{"formula": "KScGa8", "sg": "C2/m", "xc": "PBEsol", "mean distance between the potassium site and the 20 closest atoms [angstrom]": 3.535}